crystal & symmetry & system & method & remark & result \\
\hline
the gas-phase silylation AlH(CH3)2 + SiH2Cl2 → AlH(SiHCl2)(CH3) + CH4 & - & - & transition-state theory with Eckart tunneling on ωB97M-V//ωB97X-D3(BJ) & not checked against measurements & log10 of the reaction probability per collision (100 °C, high-pressure limit) -23.2; log10 of the reaction probability per collision (200 °C, high-pressure limit) -19.5; log10 of the reaction probability per collision (300 °C, high-pressure limit) -17.0; log10 of the reaction probability per collision (400 °C, high-pressure limit) -15.2 \\
monoclinic HfO2 & P21/c & Hg on Hf's site, net spin 0 μB at charge 0 and 1 μB at charge -1 & HISS & a lower electronic state was found; the host also self-traps holes; such values missed their lab check & vertical photoionization energy (hole release from charge 0) 6.55 eV \\
bare W(110) & - & inhibitor layer of trimethoxy(propyl)silane (bound by Si(nPr)(OMe)3 → SiC5H13O2* + CH2O* + ½ H2), 1.48 nm² cell & r2SCAN+rVV10 & this method missed its lab check on layers' densities and losses; its electronic state is in doubt & reaction energy per added molecule (from 2 to 2.7 per nm²) 1.09 eV \\
bromine atom replacing selenium in a free-standing 1T-HfSe$_{2}$ monolayer & - & - & HSE06 hybrid DFT & depends on the cell's size; not checked against measurements & formation energy when neutral (from solid Br and solid Se) 0.28 eV \\
zinc-blende GeSi & F-43m & Li at an interstitial site (Li$_{\mathrm{i}}$), ordered model, q = +1 & r2SCAN meta-GGA & - & distance from Li to Ge (the 4 nearest Ge) 2.49 Å; stretching force constant between Li and Ge (the 4 nearest Ge) 2.5 eV/Å²; distance from Li to Si (the 6 nearest Si) 2.80 Å; stretching force constant between Li and Si (the 6 nearest Si) 0.9 eV/Å² \\
a-InGaZnO$_{4}$ (low density, 5.53 g/cc) & - & Ga atom (bonded to 4 O; 3.88 Å from the defect) at an O vacancy holding one H (charge +1; as H on metal; the missing O was bonded to 2 In and 1 Ga; nearest metals Ga at 2.0 Å, In at 2.1 Å, In at 2.7 Å, Ga at 3.0 Å and Zn at 3.3 Å) & LAK on r2SCAN geometries & such values missed their lab check; a learned potential made the glass & quadrupole coupling C_Q of ⁷¹Ga -6.8 MHz \\
clean Cu(111) surface & - & Hf atom (bonded to 3 N and 5 C) of intact adsorbed HfCp(NMe2)3, surface coverage 0.67 nm⁻² & PBEsol ΔSCF on r2SCAN+rVV10 geometries & not checked against measurements; less sure for a transition metal in a compound & core-level Hf 4f7/2 binding-energy shift (relative to Hf bonded to 3 N and 5 C in gaseous HfCp(NMe2)3, after adding the adsorbate-free surface's work function) 0.64 eV \\
low quartz (silica) & - & complex formed by Al on the Si site and Al on the Si site (Al$_{\mathrm{Si}}$–Al$_{\mathrm{Si}}$), charge -1, spin 1/2, about C1 symmetry, nucleus: Si with 4 O at 1.58 to 1.62 Å, 3.47 Å from the atom with the most spin & HSE06 hybrid DFT & - & net spin on the atom (in its Voronoi cell) 0.000 electrons \\
gaseous MoCpH(CO) & - & name: carbonyl(cyclopentadienyl)hydridomolybdenum & PBE0-D3(BJ)//ωB97X-D3(BJ) & not checked against measurements; a ground state's spin is unsure & adiabatic electron affinity 1.35 eV; anion vertical detachment energy 1.68 eV \\
zinc-blende boron phosphide & - & - & r2SCAN meta-GGA & - & highest phonon frequency 24.7 THz; direction-averaged slow transverse sound speed 7.23 km/s; direction-averaged fast transverse sound speed 7.86 km/s; direction-averaged longitudinal sound speed 11.7 km/s \\
reaction cyclo[CCHCHCHCH]* → cyclo[CCCHCHCH]* + H* on Si-terminated C49-TiSi2(021) (axes a < c < b) & - & - & harmonic transition-state theory on r2SCAN+rVV10//rev-vdW-DF2 & the same calculation in rev-vdW-DF2 missed its lab check on barriers & log10 of the forward rate constant in s⁻¹ (200 °C) 11.0; log10 of the forward rate constant in s⁻¹ (300 °C) 11.4; log10 of the forward rate constant in s⁻¹ (400 °C) 11.7; log10 of the backward rate constant in s⁻¹ (300 °C, per site at unit coverages) 7.3 \\
amorphous 5:1:6 indium-gallium-zinc oxide & - & In atom (bonded to 5 O and 1 H; to 5 O without the defect; 2.04 Å from the defect) at interstitial H (charge -1; as H on metal; nearest metals Zn at 1.6 Å, In at 2.0 Å, Zn at 3.0 Å, Ga at 3.1 Å and Zn at 3.2 Å) & r2SCAN meta-GGA & such values missed their lab check, which had only other elements; a learned potential made the glass; usually not the lowest form at this charge & quadrupole coupling C_Q of ¹¹⁵In -87 MHz; field-gradient asymmetry η 0.82 \\
Ru(0001), with a quarter layer of O in hcp hollows (2×2) & - & C atom (bonded to 3 H and C; one of 3 alike) of intact adsorbed GaEt3, coverage 0.99 per nm² & RPBE ΔSCF on r2SCAN+rVV10 geometries & its lab check passed, but had no case like this; at best metastable, as a reacted form is lower & core-level C 1s binding energy (from the Fermi level, calibrated to one measured line) 283.96 eV \\
W–O bond cleavage in WO$_{2}$(OH)-OWO$_{2}$OH (a cluster model of WO$_{3}$) by F⁻ in aqueous solution & - & plus 3 explicit H2O, etchant conc. 1 M, route beginning with attachment of the incoming group to the metal & DLPNO-CCSD(T)/CBS//B3LYP-D4 plus ωB97M-V/SMD solvation & this method missed its lab check; includes the metal's uptake of water; the metal may hold too few waters; forms with a further bridge, which can be much lower, were left out & Gibbs energy of the product complex relative to the separated reactants (25 °C) -24.2 kJ/mol \\
bare Cu(111) vs. methylated amorphous SiO$_{2}$ standing in for SiOCH, σ(Si-CH$_{3}$) = 2.8 nm⁻², σ(OH) = 1.4 nm⁻² & - & initial uptake of RuO4 after the inhibitor 1,2,4-triazole (100 Pa; a full layer wherever it stays), precursor pressure of 10 Pa & transition-state theory on optB88-vdW//r2SCAN+rVV10 (no better than guessing on published processes) & r2SCAN+rVV10 missed its lab check on sticking probabilities; first steps on ideal surfaces, not a film's selectivity; one patch of a glass that a learned potential made; the slab may have a lower form; this approach missed its lab check on selectivity; uptake on Cu(111) is rough; uptake on SiOCH may be too low & log10 of the uptake rate on Cu(111) over that on SiOCH (150 °C) 8.8; log10 of the uptake rate on Cu(111) over that on SiOCH (250 °C) 6.6 \\
*HCO → *CH + *O on the Co/Si-terminated CoSi$_{2}$(110) facet & - & - & RPBE//rev-vdW-DF2 & - & activation barrier from the adsorbed reactant 0.55 eV \\
S substituting for Al at the Σ11 (113)[1-10] symmetric tilt grain boundary in L12 Al3Sc & - & GB solute coverage = 0.9 atoms nm⁻² & LAK + Landauer transport & the same calculation in r2SCAN missed its lab check on pure metals' clean boundaries; may not be converged & specific resistance added to the clean boundary's 0.070 fΩ m²; specific resistance 1.84 fΩ m²; mean electron reflection probability 51.3 %; Landauer conductance per area 0.2782 ×10¹⁵ S/m² \\
TS of the ligand exchange SiH$_{2}$I$_{2}$(g) + Al(C$_{2}$H$_{5}$)$_{3}$(g) → SiHI$_{2}$CH$_{2}$CH$_{3}$(g) + AlH(C$_{2}$H$_{5}$)$_{2}$(g) & - & on the singlet surface & ωB97X-D3(BJ) & - & magnitude of the imaginary frequency 98 cm-1; Si-Al distance (additional bond between the two reactants) 2.58 Å; Si-Al Mayer bond order (additional bond between the two reactants) 0.28; total Hirshfeld charge on the first reactant's atoms -0.12 e \\
amorphous In2O3 & - & O atom (bonded to 4 In; 3.96 Å from the defect) at interstitial H (charge -1; as H on metal; nearest metals In at 1.9 Å, In at 1.9 Å, In at 2.7 Å, In at 2.7 Å and In at 3.4 Å) & r2SCAN meta-GGA & not checked against measurements; a learned potential made the glass; usually not the lowest form at this charge; includes a lasting rearrangement of the glass; without the cell's charged background, about 0.2 eV higher per unit of positive charge; with the core hole its sign may differ & initial-state O 1s binding-energy shift (relative to its element's mean in the defect-free film) 0.10 eV; initial-state O 1s binding-energy shift (relative to the same atom without the defect) -0.10 eV \\
face-centered cubic gold & - & substitutional vanadium & r2SCAN meta-GGA & a doubtful electronic state & local moment on the solute 2.5 μB; change in the total moment from the defect 3.2 μB \\
gas-phase reaction Y(vinyl)3 → YH(vinyl)2 + C2H2 & - & - & PBE0-D3(BJ) & - & magnitude of the transition state's imaginary frequency 398 cm-1; C-H distance in the transition state (breaking bond) 2.123 Å; Y-C distance in the transition state (breaking bond) 2.593 Å; Y-H distance in the transition state (forming bond) 2.011 Å \\
clean Mo(110) surface & - & dicarbonyl(methylcyclopentadienyl)(nitrosyl)molybdenum adsorbed on a full inhibitor layer of butanethiol (bound by BuSH → C4H9S* + ½ H2; 5.9 per nm²), surface cell area 1.54 nm² & r2SCAN+rVV10 & not checked against measurements & molecular adsorption energy (negative if bound) -0.45 eV \\
interstitial H in amorphous Ga-Zn oxide (Ga:Zn = 2:1) & - & mean over 3 sites with 2 Zn around the site, Fermi level at the conduction band minimum, against ½H2 & HSE06 hybrid DFT & a learned potential made the glass; not checked against measurements & formation energy (charge -1, counting only the hydride at -1) 0.09 eV \\
amorphous 3:2:1 indium-gallium-zinc oxide & - & O atom (neighbours In at 2.07 Å (which has 4 O), In at 2.11 Å (4 O), In at 2.29 Å (6 O); 3.65 Å from the defect) at an O vacancy (charge +1; the missing O was bonded to 1 In, 2 Ga and 1 Zn; nearest metals In at 2.0 Å, Ga at 2.0 Å, Zn at 2.5 Å, Ga at 2.5 Å and Ga at 3.5 Å) & LAK on r2SCAN geometries & not checked against measurements; a learned potential made the glass; this form is never the stable one in HSE06 & isotropic ¹⁷O hyperfine coupling -30.1 MHz; principal ¹⁷O hyperfine value (smallest in size) -16.0 MHz; principal ¹⁷O hyperfine value (middle in size) -16.3 MHz; principal ¹⁷O hyperfine value (largest in size) -57.8 MHz \\
amorphous-phase Al$_{2}$O$_{3}$ & - & reaction Al-O + HBr → Al-Br + H-O of one molecule with one Al-O bond, one site selected for a low-lying product, d(Al–O) = 1.72 Å, ∠Al–O–Al = 127° and 148° involving this bond, attacked Al with 4 O neighbors, leaving O with 3 Al & r2SCAN+rVV10 & a learned potential made the glass; other bonds change too; the molecule falls apart with no barrier; the attacked bond doesn't fully break & zero-point correction to the reaction energy (from the free gas and the empty glass) 0.17 eV \\
Zn and Hf co-doped wurtzite AlN (8.33% and 8.33% of cation sites, respectively) & - & (0001) film, +3% biaxial strain, one Al$_{40}$Zn$_{4}$Hf$_{4}$N$_{48}$ SQS & DFT-LDA & the same calculation in r2SCAN+rVV10 missed its lab check & electromechanical coupling kt² 23.4 % \\
rhodium aluminide (RhAl) & Pm-3m & rhodium atoms randomly occupying aluminum lattice sites, 6% of Al sites, equivalent to 2.8 per 100 total lattice sites & r2SCAN on PBEsol geometries & - & rough share of the projected density of states at the Fermi level (on Rh) 99 %; rough share of the projected density of states at the Fermi level (on Al) 1 % \\
Ne + As system (two neutral atoms in free space) & - & head-on impact, CM-frame energies, lowest electronic state obtained & scalar-relativistic r2SCAN & not checked against measurements & distance of closest approach (at 1000 eV) 0.435 Å; distance of closest approach (at 3000 eV) 0.2854 Å \\
molybdenum disilicide (MoSi$_{2}$) & I4/mmm & Ta on the Mo site (Ta$_{\mathrm{Mo}}$) & r2SCAN + defect scattering theory & not checked against measurements; only the initial slope, as a whole at.% may add far less; may not be converged with the cell's size & residual resistivity in the dilute limit (averaged over directions) 27.3 μΩ cm per at.%; residual resistivity in the dilute limit (along a) 35.7 μΩ cm per at.%; residual resistivity in the dilute limit (along c) 10.4 μΩ cm per at.% \\
Al$_{7}$ScN$_{8}$ & Cm & Hf on the Al site (Hf$_{\mathrm{Al}}$), ordered alloy, Wyckoff position 2a, coordinated by 4 N at an average distance of 1.91 Å & r2SCAN meta-GGA & this charge state isn't settled & distance from the Hf atom to its nearest neighbour, N (charge 0) 2.05 Å; displacement of the Hf atom from the lattice site (charge 0) 0.19 Å \\
niobium (Nb) & Im-3m & N interstitial migration & r2SCAN+rVV10 + harmonic transition-state theory on rescaled r2SCAN geometries and vibrations & the same calculation in r2SCAN missed its lab check on diffusivities & log10 of the diffusivity in m²/s (100 °C) -26.6; log10 of the diffusivity in m²/s (400 °C) -17.7; log10 of the diffusivity in m²/s (800 °C) -13.6; activation energy of diffusion (Arrhenius slope at 400 °C) 1.48 eV; log10 of the diffusion prefactor D0 in m²/s (400 °C) -6.6 \\
the gas-phase ion-pair formation e⁻ + SiFBrI2 → SiBrI2⁺ + F⁻ + e⁻ & - & - & B2GP-PLYP-D3(BJ)//ωB97X-D3(BJ) & not checked against measurements & thermochemical threshold energy at 0 K 10.07 eV \\